a C dangling bond (backed by three C, a C on a Si site of the top layer) with As in place of the C near the interface of SiO2 on the polar faces of 4H-SiC (model 4), 1.1 Å into the 4H-SiC from interface 1, the Si face, (0001), of 4H-SiC against SiO2 by TASK (remark: one site in one model; shallow levels aren't counted) → thermodynamically stable charge state over the entire 4H-SiC band gap 0.00 e